First-principles data

- RbLuO2 [P63/mmc]: BEEF-vdW (remark: doubtful: it includes the strain energy of another functional's geometry) ΔH$_f$ -2.74 eV/atom
- Y$_2$MnAsO$_8$ [I$\bar{4}$m2, No. 119]: LDA (remark: doubtful: it includes the strain energy of another functional's geometry) ΔH$_f$ -2.65 eV/atom
- half-Heusler ScNiSb [F-43m]: r2SCAN ΔH$_f$ -0.99 eV/atom
- Ti2W2CrMoCo10 [Imm2]: TM (remark: doubtful: it includes the strain energy of another functional's geometry) ΔH$_f$ -0.04 eV/atom
- Hf$_2$Zr$_{10}$AlGaSb$_4$ [Imm2, No. 44]: r2SCAN+D3(BJ)-ATM ΔH$_f$ -0.72 eV/atom
- Au4Ag2Cd2Sn [C2/m]: PET-OMat-S (machine-learned potential) ΔH$_f$ -0.10 eV/atom
- CaMgGa$_3$ [I$\bar{4}$m2, No. 119]: MACE-MPA-0 (machine-learned potential) ΔH$_f$ -0.38 eV/atom
- YLuO$_3$ [Pnma, No. 62]: LDA (remark: doubtful: it includes the strain energy of another functional's geometry) ΔH$_f$ -3.85 eV/atom